Simulation summary

Hf2CoAu (space group P21/m) by r2SCAN → ΔH_f -0.41 eV atom⁻¹
Ru4AuAl5 (space group P4/mmm) by OFR2 (remark: doubtful: it includes the strain energy of another functional's geometry) → ΔH_f -0.62 eV atom⁻¹
TiBi (space group P4/nmm), sheet, 1 layer by SCAN+rVV10 → ΔH_f -0.16 eV atom⁻¹
La3Cu2Zn7 (space group C2/m) by LDA (remark: doubtful: it includes the strain energy of another functional's geometry) → ΔH_f -0.26 eV atom⁻¹